DFT results

r2SCAN run on 3C-SiC in F-43m, O on C's site next to interstitial H, 3C polytype, charge +1, C2v symmetry finished: H–Si separation averaged over 2 neighbours of the defect's hydrogen atom (90-site supercell, single-k-point sampling) = 1.614 Å, O–Si separation averaged over 2 neighbours of the defect's oxygen atom (90-site supercell, single-k-point sampling) = 1.702 Å, total magnetic moment (spin contribution) = 0 Bohr magnetons